Simulation summary

* Ba-Mg-In-Sn compound BaMgInSn₂ [I-4m2, #119]: LDA formation energy from the elements -0.5 eV atom⁻¹
* PbSnMg₂PAs₃ [P1, #1]: PET-OMAD-S (machine-learned potential) formation energy from the elements -0.2 eV atom⁻¹